Task: estimate the r2SCAN meta-GGA result for an N vacancy in a stack of monoclinic HfO2(010) between TiN(001) electrodes with 3.7 more O per nm² (electrode side of interface 1, 4.2 Å from the interface, 6 Ti neighbours, 9.4×10¹³ /cm²) (remark: one site in one model).
Answer: shortest distance between Ti atoms across the vacancy 2.97 Å